Compound & Symmetry & Method & Result \\
\hline
tetragonal Ca2CoCu3Ge4 & P-4m2 & r2SCAN & volume 17 Å³/atom \\
monoclinic AgF5RbY & C2/c & r2SCAN & hole mass (along b) 13 m_e; hole mass (at 16° from [101]) 14 m_e; hole mass (at 7° from [10−1]) 38 m_e \\
monoclinic AsSb2Sc4Se & P2/m & r2SCAN & colour CIELAB (L*) 68; colour CIELAB (a*) 0.00; colour CIELAB (b*) -4; colour CIELAB (C*) 4 \\
tetragonal AlInSrTe4 & P4/nbm & r2SCAN+rVV10 & electron density of states mass 0.26 m_e; effective density of conduction states at 300 K 3.4e+18 per cm³; distance to the next conduction band 1.47 eV; hole mass 0.67 m_e; hole density of states mass 1.9 m_e; effective density of valence states at 300 K 6.6e+19 per cm³ \\
tetragonal Au3In4PtSr2 & P-4m2 & r2SCAN & colour CIELAB (L*) 87; colour CIELAB (a*) -2; colour CIELAB (b*) 9; colour CIELAB (C*) 9 \\
MgRh3Zn2 & P4/mmm & r2SCAN & volume 14 Å³/atom \\
trigonal Ce2CmO6 & P-3m1 & r2SCAN & mean Bader charge (Ce) 2.40 e; mean Bader charge (Cm) 2.35 e; mean Bader charge (O) -1.19 e \\
YAgInSn & Pmmm & r2SCAN & absorption of a small sphere in water (400 to 700 nm) 15 μm²/μm³; absorption of a small sphere in water (700 to 1350 nm) 4.3 μm²/μm³ \\